Calculated properties

NbCu3Al intermetallic (space group #63), uniaxially strained by +1.5% along [001]
functional: DFT (r2SCAN)
a: 4.189 Å
lattice constant b: 15.24 Å
c lattice constant: 4.222 Å
calculated density: 7.652 g/cm^3
⟨dNN⟩: 2.556 Å
d_min(Nb–first shell): 2.619 Å

ordered Sn0.5Ge0.4375Si0.0625 (space group #156), ε_biax = +1% in the (11-20) plane
functional: DFT (r2SCAN)
a: 4.339 Å
c lattice constant: 28.78 Å
calculated density: 5.304 g/cm^3
⟨dNN⟩: 2.615 Å
d_min(Si–first shell): 2.616 Å
maximum first-shell Si–neighbour separation r_max: 2.647 Å